Within ωB97M-V//r2SCAN+rVV10, the reaction O-Mn(C5H5)* + H2 → O-MnH* + CpH (co-reactant's ligand exchange; following O-H* + MnCp2 → O-Mn(C5H5)* + CpH; the grafted Mn is bonded to one O and one OH of the surface) on α-cristobalite SiO2(101) surface with a single-silanol density of 4.9 nm⁻² (1.63 nm² cell) (remark: not checked against measurements; the reference surface isn't in its lowest form; the reference surface relaxed to a lower form) is found to have an E_ads before reaction (negative = bound) of -0.09 eV. The etch step (*Si)2SiCl2 + Br(g) → (*Si)SiBrCl2 + *Si• (Br• breaking the Si-Si back bond; once the site has reacted with 1 Cl2) on mono-Cl-terminated Si(100)-(2×1) (one Cl bonded to each dimer atom) (1.18 nm² cell) was studied in HSE06-D3(BJ)//r2SCAN+rVV10 (remark: not checked against measurements; includes the strain of a crowded layer; without the halogen atom's spin-orbit coupling), where its E_ads before reaction (negative = bound) equals -0.26 eV. Within r2SCAN+rVV10, the reaction O-H* + Ta(NMe2)5 → O-Ta(NMe2)4* + HNMe2 (first ligand exchange) on hydroxyl-terminated β-Ga2O3(010), 5.8 terminal OH and 5.8 bridging OH per nm² (1.37 nm² cell) (remark: not checked against measurements) is found to have an E_ads before reaction (negative = bound) of -1.16 eV and a reaction energy ΔE, separated reactants → separated products, at the most favorable site found of -1.51 eV. The etch step (*Ge)2(*GeH)GeH + HF(g) → (*Ge)2GeHF + *GeH2 (HF breaking the Ge-Ge dimer bond) on Ge(100)-(2×1), with one H on each dimer atom (1.28 nm² cell) was studied in rev-vdW-DF2//r2SCAN+rVV10 (remark: not checked against measurements), where its adsorption energy E_ads before reaction (negative = exothermic) equals -0.21 eV. Within HSE06-D3(BJ)//r2SCAN+rVV10, the etch step Cl(g) → Cl (on its neighbour Si), with none of the surface's bonds parted (the first reaction of Cl• near the Ge-Si back bond of (*Si)2(*SiCl)GeCl) on Si0.5Ge0.5(100)-(2×1), with one Cl on each dimer atom (near the site: one Si atom starts bonded to Si at 2.35, Ge at 2.38, Ge at 2.40, Ge at 2.40 Å, 1.22 nm² cell) (remark: not checked against measurements; one random arrangement of the alloy; without the halogen atom's spin-orbit coupling) is found to have an E_ads before reaction (negative = bound) of -0.23 eV. The reaction HCl(g) → Cl* + H* (dissociative adsorption) at two atoms of one trimer (bare As and bare As) on clean (2×2)-reconstructed GaAs(111)B surface (1.66 nm² cell) was studied in ωB97M-V//r2SCAN+rVV10 (remark: not checked against measurements), where its E_ads before reaction (negative = bound) equals -0.28 eV, its reaction energy relative to the separated reactants equals 1.21 eV and its reaction energy relative to the separated reactants, product at the best site found equals 1.21 eV. Within RPBE//r2SCAN+rVV10, the etch step *ZnF + HF(g) → *ZnF-F + H (on 1 O), where F is shared with Zn and Zn (HF splitting its H-F bond) on fluorinated wurtzite ZnO(0001) at a bridging F density of 5.6 per square nanometre (at a site with one Zn that starts bonded to O at 1.93, O at 1.93, O at 1.94 and F at 2.07 Å, 1.08 nm² cell) (remark: not checked against measurements; the polar slab has an unscreened field) is found to have an adsorption energy E_ads before reaction (negative = exothermic) of -0.59 eV and a reaction energy from separated reactants to product of 0.17 eV. The reaction As(CH3)3(g) → As(CH3)2* + CH3* (dissociative adsorption; As(CH3)2 goes to the P atom and CH3 to the In atom) at two bonded surface atoms (bare In and bare P) on bare InP(110) (1.47 nm² cell) was studied in rev-vdW-DF2//r2SCAN+rVV10 (remark: not checked against measurements), where its adsorption energy E_ads of the reactant (negative = exothermic) equals -1.00 eV and its reaction energy relative to the separated reactants equals -0.94 eV. Within RPBE//r2SCAN+rVV10, the ligand transfer F* + In(CH3)3 → CH3* + InF(CH3)2, which hands CH3 to a top Li atom (originally bonded to 5 F) on LiF (100) (1.18 nm² cell) (remark: not checked against measurements) is found to have an E_ads before reaction (negative = bound) of 0.24 eV. The reaction O-H* + Ti(OiPr)4 → O-Ti(OiPr)3* + iPrOH (first ligand exchange) on hydroxylated bixbyite In2O3(111) surface with a bridging OH density of 3.4 nm⁻² (1.78 nm² cell) was studied in HSE06-D3(BJ)//r2SCAN+rVV10 (remark: not checked against measurements; a more strongly bound state lies off this path), where its E_ads before reaction (negative = bound) equals -2.41 eV. The ligand transfer F* + In(CH3)3 → CH3* + InF(CH3)2, which hands CH3 to a top Al atom (originally bonded to 3 O and 3 F) on fluorine-passivated α-Al2O3(0001) with 15.3 fluorine atoms per nm² (1.37 nm² cell) was studied in HSE06-D3(BJ)//r2SCAN+rVV10 (remark: not checked against measurements), where its E_ads before reaction (negative = bound) equals -0.55 eV, its reaction energy from the separated reactants to the separated products equals 1.58 eV, its energy of reaction from the isolated reactants to the adsorbed products, without desorption equals 0.36 eV and its desorption energy of the product molecule equals 1.22 eV. The reaction GaCl3(g) + H* → GaCl2* + HCl(g) (exchange with a surface group; the molecule's Cl atom bonds to the surface group's H atom, and the rest of the molecule stays on the surface) at a surface N adatom on H-terminated AlN(0001)-(2×2) with N adatoms (1.00 nm² cell) was studied in rev-vdW-DF2//r2SCAN+rVV10 (remark: not checked against measurements), where its E_ads before reaction (negative = bound) equals -1.43 eV and its reaction energy from separated reactants to separated products equals 0.29 eV. The etch step CF4(g) → CF3 (on 1 O) + F (on 1 Sn) (CF4 breaking its C-F bond) on SnO2(110) (rutile, P4_2/mnm, clean surface) (1.29 nm² cell) was studied in r2SCAN+rVV10 (remark: not checked against measurements; sensitive to the slab's thickness), where its adsorption energy E_ads before reaction (negative = exothermic) equals -0.48 eV and its reaction energy from separated reactants to product equals -2.05 eV. Within r2SCAN+rVV10, the ligand transfer O* + SOBr2 → O-SOBr* + Br*, which hands Br to a top Mo atom (originally bonded to 6 O) on clean α-MoO3(010) (1.29 nm² cell) (remark: not checked against measurements; the slab may be too thin) is found to have an E_ads before reaction (negative = bound) of -0.42 eV and a reaction energy from the separated reactants to the product of 1.01 eV. The reaction H2(g) + CH3* → H* + CH4(g) (exchange with a surface group; the molecule's H atom bonds to the surface group's C atom, and the rest of the molecule stays on the surface) at a surface Ga atom on otherwise clean GaP(110) (a neighbouring P bears H, 1.25 nm² cell) was studied in rev-vdW-DF2//r2SCAN+rVV10 (remark: not checked against measurements; a state may be no true minimum), where its adsorption energy E_ads of the reactant (negative = exothermic) equals -0.08 eV. The ligand transfer F* + SiHCl(CH3)2 → H* + SiFCl(CH3)2, which hands H to a top Hf atom (originally bonded to 5 F and 3 O) on fluorinated m-HfO2(-111) with 18.3 F/nm² (1.31 nm² cell) was studied in ωB97M-V//r2SCAN+rVV10 (remark: not checked against measurements; the starting site has a lower form; the surface is metastable, as it has a lower form), where its E_ads before reaction (negative = bound) equals -0.67 eV, its energy of reaction from the isolated reactants to the adsorbed products, without desorption equals 0.19 eV and its E_rxn for the most stable form of the surface found, isolated reactants to isolated products equals 0.45 eV. The reaction N-H* + Sb(OEt)3 → N-Sb(OEt)2* + EtOH (first ligand exchange) on β-Si3N4(0001) terminated with 6.0 NH2 and 6.0 NH groups per nm² (1.50 nm² cell) was studied in ωB97M-V//r2SCAN+rVV10 (remark: not checked against measurements), where its E_ads before reaction (negative = bound) equals -1.07 eV, its reaction energy from separated reactants to separated products equals -0.36 eV, its energy of reaction from isolated reactants to adsorbed products, before any product desorbs equals -0.95 eV and its desorption energy E_des (gaseous product) equals 0.60 eV. The reaction OH* + H2S → SH* + H2O (surface group's replacement) on hydroxylated TiO2 (anatase) (001), 4.7 terminal OH/nm^2 (1.28 nm² cell) was studied in r2SCAN+rVV10 (remark: not checked against measurements), where its E_ads before reaction (negative = bound) equals -0.46 eV, its reaction energy from separated reactants to separated products equals 0.62 eV, its reaction energy ΔE, separated reactants → separated products, at the most favorable site found equals 0.46 eV, its energy of reaction from isolated reactants to adsorbed products, before any product desorbs equals -0.03 eV and its desorption energy E_des (gaseous product) equals 0.65 eV. Within rev-vdW-DF2//r2SCAN+rVV10, the etch step (*C)Si(OH)3 + H2O(g) → *CH + Si(OH)4(g) (H2O breaking the last Si-C back bond; once the site has reacted with 2 H2O) on 4H-SiC(0001) surface with each topmost Si atom terminated by one H atom (0.98 nm² cell) (remark: not checked against measurements; on the hexagonally stacked one of this polytype's two terraces) is found to have an adsorption energy E_ads before reaction (negative = exothermic) of -0.54 eV. Within ωB97M-V//r2SCAN+rVV10, the ligand transfer F* + CH3OH → OCH3* + HF, which hands OCH3 to a top Zr atom (originally bonded to 6 F) on (100)-oriented β-ZrF4 surface (1.54 nm² cell) (remark: not checked against measurements) is found to have an E_ads before reaction (negative = bound) of -1.55 eV, a reaction energy from the separated reactants to the separated products of -0.06 eV, an energy of reaction from the isolated reactants to the adsorbed products, without desorption of -0.40 eV and a desorption energy of the product molecule of 0.33 eV. Within r2SCAN+rVV10, the ligand transfer O* + Hacac → O-H* + acac*, which hands acac to a top La atom (originally bonded to 6 O) on bare hexagonal La2O3(0001) (1.20 nm² cell) (remark: not checked against measurements) is found to have an E_ads before reaction (negative = bound) of -1.09 eV and a reaction energy from the separated reactants to the product of -1.85 eV. Within rev-vdW-DF2//r2SCAN+rVV10, the reaction Si2H6(g) → Si2H5* + H* (dissociative adsorption; Si2H5 goes to the Ge atom and H to the B atom) at the two atoms of one dimer (bare Ge and bare B) on clean Ge(001)-2×1 (2.56 nm² cell) (remark: not checked against measurements) is found to have an E_ads before reaction (negative = bound) of -0.41 eV and a reaction energy relative to the separated reactants, product at the best site found of -1.62 eV. Within ωB97M-V//r2SCAN+rVV10, the ligand transfer F* + AlCl(CH3)2 → Cl* + AlF(CH3)2, which hands Cl to the added Al atom (originally bonded to 5 F; already with 2 Cl in place of as many F) on α-AlF3 (01-12) surface with one additional AlF3 unit on it (1.92 nm² cell) (remark: not checked against measurements) is found to have an E_ads before reaction (negative = bound) of -2.25 eV and a reaction energy from the separated reactants to the separated products of 0.21 eV. Within rev-vdW-DF2//r2SCAN+rVV10, the etch step CF4(g) → CF3 (on 1 Ni) + F (on 3 Ni) (CF4 breaking its C-F bond) on bare Ni(111) surface (0.83 nm² cell) (remark: not checked against measurements) is found to have an E_ads before reaction (negative = bound) of -0.13 eV and a reaction energy from the separated reactants to the product of -0.23 eV.